Computed values

Ti2BaO5 [Pnma] by the RPA on formation and cohesion (on r2SCAN's orbitals) (remark: from hcp Ti) => RPA formation energy -3.31 eV atom⁻¹
elpasolite Rb2KGaF6 [Fm-3m] by the RPA on formation and cohesion (on r2SCAN's orbitals) => RPA formation energy -3.03 eV atom⁻¹
TaMgLaSrO6 [Pc] by the RPA on formation and cohesion (on r2SCAN's orbitals) => RPA formation energy -3.39 eV atom⁻¹
TaTi3C4 [Pm-3m] by the RPA on formation and cohesion (on r2SCAN's orbitals) (remark: from hcp Ti) => RPA formation energy -0.92 eV atom⁻¹
Al2SrSb2O7 [R-3] by the RPA on formation and cohesion (on r2SCAN's orbitals) => RPA formation energy -2.58 eV atom⁻¹, cohesive energy in the random-phase approximation 5.13 eV atom⁻¹
Pt8La2B [Amm2] by the RPA on formation and cohesion (on r2SCAN's orbitals) => RPA formation energy -0.819 eV atom⁻¹
scheelite-type ReKO4 by the RPA on formation and cohesion (on r2SCAN's orbitals) => RPA formation energy -1.96 eV atom⁻¹ [expt.: formation enthalpy -264.02 kcal/mol, or -1.9082 eV/atom (298 K)]
NaBiSe2 [R-3m] by the RPA on formation and cohesion (on r2SCAN's orbitals) => RPA formation energy -0.85 eV atom⁻¹, cohesive energy in the random-phase approximation 2.91 eV atom⁻¹
ordered AgIn0.5Al0.5Se2 [I-4] by the RPA on formation and cohesion (on r2SCAN's orbitals) (remark: from fcc In) => RPA formation energy -0.637 eV atom⁻¹
RhSn2 [I4/mcm] by the RPA on formation and cohesion (on r2SCAN's orbitals) (remark: from white Sn) => RPA formation energy -0.49 eV atom⁻¹
wadsleyite (Mg2SiO4) [Imma] by the RPA on formation and cohesion (on r2SCAN's orbitals) => RPA formation energy -3.12 eV atom⁻¹, cohesive energy in the random-phase approximation 5.55 eV atom⁻¹ [expt.: formation enthalpy -2139 kJ/mol (wadsleyite, 298 K)]
Nb4AlC2 [P63/mmc] by the RPA on formation and cohesion (on r2SCAN's orbitals) => RPA formation energy -0.60 eV atom⁻¹, cohesive energy in the random-phase approximation 7.07 eV atom⁻¹
antiperovskite InSc3N [Pm-3m] by the RPA on formation and cohesion (on r2SCAN's orbitals) (remark: from fcc In) => RPA formation energy -1.16 eV atom⁻¹
WHgO4 [C2/c] by the RPA on formation and cohesion (on r2SCAN's orbitals) => RPA formation energy -1.64 eV atom⁻¹, cohesive energy in the random-phase approximation 4.75 eV atom⁻¹ [expt.: formation enthalpy -937 kJ/mol (298 K)]
BaS2C2N2 [C2/c] by the RPA on formation and cohesion (on r2SCAN's orbitals) => RPA formation energy -0.56 eV atom⁻¹, cohesive energy in the random-phase approximation 4.99 eV atom⁻¹
SnIrLi2 [F-43m] by the RPA on formation and cohesion (on r2SCAN's orbitals) (remark: from white Sn) => RPA formation energy -0.42 eV atom⁻¹